Formula	Space group	Functional	Remark	Energy of mixing from Sn2Bi2Te5 and Sn2Bi2S5 in the Cm structure [meV/atom]
monoclinic Sn2Bi2Te2S3	Cm, #8	SevenNet-l3i5 (machine-learned potential)	doubtful: the cell and its end members may not have kept one structure	31.44